DFT results

a-InGaZnO (In:Ga:Zn = 5:1:6), O atom (bonded to 1 In and 3 Zn; 3.08 Å from the defect) at interstitial H (charge -1; as H on metal; nearest metals Zn at 1.6 Å, In at 2.0 Å, In at 3.3 Å, In at 3.3 Å and Zn at 3.4 Å) / r2SCAN meta-GGA (remark: such values missed their lab check; a learned potential made the glass; usually not the lowest form at this charge; the sign means little, as η is near 1) / ¹⁷O C_Q -2.61 MHz / η (EFG) 0.99
a-InGaZnO (In:Ga:Zn = 3:2:1), O atom (bonded to 1 In, 1 Ga and 1 Zn; 3.78 Å from the defect) at an O vacancy (charge 0; the missing O was bonded to 1 In, 1 Ga and 1 Zn; nearest metals Zn at 1.6 Å, Ga at 1.6 Å, In at 2.2 Å, Ga at 3.2 Å and Ga at 3.7 Å) / HSE06 on r²SCAN geometries (remark: such values missed their lab check; a learned potential made the glass) / ¹⁷O C_Q 5.02 MHz
a-InGaZnO (In:Ga:Zn = 2:3:1), O atom (bonded to 2 In and 1 Ga; 3.91 Å from the defect) at interstitial H (charge +1; as a hydroxyl; nearest metals Ga at 2.4 Å, Ga at 2.7 Å, Ga at 2.7 Å, Ga at 3.4 Å and In at 3.5 Å) / r2SCAN meta-GGA (remark: such values missed their lab check; a learned potential made the glass) / ¹⁷O C_Q 4.49 MHz / η (EFG) 0.66
a-In-Zn-O (cation ratio In:Zn = 2:1), O atom (bonded to 3 In and 1 Zn; 3.35 Å from the defect) at an O vacancy (charge 0; the missing O was bonded to 3 In; nearest metals In at 1.7 Å, In at 2.1 Å, In at 3.4 Å, In at 3.6 Å and In at 3.8 Å) / LAK on r²SCAN geometries (remark: such values missed their lab check; a learned potential made the glass; it may ionize in a larger cell) / ¹⁷O C_Q -1.82 MHz
a-InGaZnO (In:Ga:Zn = 1:4:1), O atom (bonded to 3 Ga at 1.82 to 2.08 Å), quenched sample no. 3, free of defects / LAK on r²SCAN geometries (remark: such values missed their lab check; a learned potential made the glass) / ¹⁷O C_Q 5.85 MHz
a-InGaZnO (In:Ga:Zn = 3:1:1), O atom (bonded to 3 In; 2.98 Å from the defect) at an O vacancy holding two H (charge +2; as one H on metal and a hydroxyl; the missing O was bonded to 4 In; nearest metals In at 2.1 Å, In at 2.5 Å, In at 2.6 Å, In at 3.1 Å and In at 3.7 Å) / LAK on r²SCAN geometries (remark: such values missed their lab check; a learned potential made the glass) / ¹⁷O C_Q 5.00 MHz
a-In-Ga-O (cation ratio In:Ga = 1:2), O atom (bonded to 1 In and 2 Ga; 3.37 Å from the defect) at interstitial H (charge -1; as a hydroxyl; nearest metals Ga at 2.5 Å, In at 2.6 Å, Ga at 2.8 Å, In at 2.9 Å and Ga at 2.9 Å) / LAK on r²SCAN geometries (remark: such values missed their lab check; a learned potential made the glass; metals trap two of the electrons, and in HSE06 such forms are almost never as stable as charge +1; includes a lasting rearrangement of the glass) / ¹⁷O C_Q 5.41 MHz
a-In-Ga-O (cation ratio In:Ga = 1:5), O atom (bonded to 1 In and 2 Ga; 3.92 Å from the defect) at an O vacancy (charge 0; the missing O was bonded to 3 Ga; nearest metals Ga at 1.5 Å, Ga at 1.5 Å, Ga at 3.4 Å, Ga at 3.7 Å and Ga at 3.7 Å) / LAK on r²SCAN geometries (remark: such values missed their lab check; a learned potential made the glass; includes a lasting rearrangement of the glass) / ¹⁷O C_Q 5.00 MHz
amorphous In-Ga oxide (In:Ga = 3:1), O atom (bonded to 4 In; 2.94 Å from the defect) at interstitial H (charge -1; as a hydroxyl; nearest metals In at 2.6 Å, In at 2.6 Å, In at 3.0 Å, In at 3.0 Å and Ga at 3.2 Å) / LAK on r²SCAN geometries (remark: such values missed their lab check; a learned potential made the glass; it may ionize in a larger cell; metals trap two of the electrons, and in HSE06 such forms are almost never as stable as charge +1; includes a lasting rearrangement of the glass) / ¹⁷O C_Q -1.95 MHz
a-In-Ga-O (cation ratio In:Ga = 1:1), O atom (bonded to 3 In and 1 Ga; 3.07 Å from the defect) at an O vacancy (charge +2; the missing O was bonded to 1 In and 2 Ga; nearest metals Ga at 1.9 Å, Ga at 2.1 Å, In at 2.4 Å, In at 3.4 Å and In at 3.6 Å) / LAK on r²SCAN geometries (remark: such values missed their lab check; a learned potential made the glass; the sign means little, as η is near 1) / ¹⁷O C_Q -2.46 MHz
amorphous Ga-Zn oxide (Ga:Zn = 1:1), O atom (bonded to 4 Zn; 3.37 Å from the defect) at an O vacancy (charge 0; the missing O was bonded to 1 Ga and 3 Zn; nearest metals Zn at 1.5 Å, Zn at 1.6 Å, Zn at 1.9 Å, Ga at 1.9 Å and Zn at 3.7 Å) / LAK on r²SCAN geometries (remark: such values missed their lab check; a learned potential made the glass) / ¹⁷O C_Q -2.00 MHz
a-Ga-Zn-O (cation ratio Ga:Zn = 5:1), O atom (bonded to 1 Ga and 2 Zn; to 2 Ga and 2 Zn without the defect; 3.21 Å from the defect) at interstitial H (charge +1; as a hydroxyl; nearest metals Ga at 2.3 Å, Ga at 2.5 Å, Zn at 2.6 Å, Ga at 2.6 Å and Zn at 3.1 Å) / HSE06 on r²SCAN geometries (remark: such values missed their lab check; a learned potential made the glass) / ¹⁷O C_Q 5.05 MHz